DFT results

formula & symmetry & system & theory & result \\
\hline
LiBi₈InTe₁₄ & P2/m, monoclinic & -3% strain applied along the [010] axis & PBE+D3(BJ) & distance from bismuth to the furthest atom in its first coordination sphere 3.298 Å; average lateral strain 0.953 % \\
Ba₁₀InAl₁₀Bi & Pmm2, orthorhombic & (001)-plane biaxial strain: +0.8% & r²SCAN & distance from bismuth to the furthest atom in its first coordination sphere 3.731 Å; εzz (z normal to the (001) plane) -0.386 % \\
AgInBi & Imm2 & - & r²SCAN & distance from bismuth to the furthest atom in its first coordination sphere 3.582 Å \\
LiBiSeTe & Pmn2₁, orthorhombic & +1% strain applied along the [001] axis & GGA-PBEsol & distance from bismuth to the furthest atom in its first coordination sphere 3.514 Å; average lateral strain -0.185 % \\
BiSbS₃ & C2, monoclinic & (001)-plane biaxial strain: +2% & GGA-PBEsol & distance from bismuth to the furthest atom in its first coordination sphere 2.890 Å; εzz (z normal to the (001) plane) -0.446 % \\
TaBiV₂O₁₀ & Pm, monoclinic & at p = 6 GPa & GGA-PBE & distance from bismuth to the furthest atom in its first coordination sphere 2.292 Å; volume change -4.582 % \\
BiSb₃SeTe₅ & Imm2, orthorhombic & (001)-plane biaxial strain: -0.75% & GGA-PBEsol & distance from bismuth to the furthest atom in its first coordination sphere 3.156 Å; εzz (z normal to the (001) plane) 0.865 % \\
Ni₂GaBi & Pmc2₁, orthorhombic & - & GGA-PBEsol & distance from bismuth to the furthest atom in its first coordination sphere 2.674 Å \\
NbBi2O6 & Pbca & at 5 GPa & r²SCAN & distance from bismuth to the furthest atom in its first coordination sphere 2.654 Å; volume change -6.407 % \\